First-principles data

* Mg7Ga (P-6m2): r2SCAN formation energy -0.03 eV per atom
* monoclinic SrSe₃ (Pc, No. 7): r2SCAN+rVV10 formation energy -1.15 eV per atom
* rhombohedral Sc₄Ru₃Ga (R3̄m, No. 166): r2SCAN formation energy -0.65 eV per atom
* monoclinic CuV₅O₁₂ (C2/m, No. 12): r2SCAN+U formation energy -2.19 eV per atom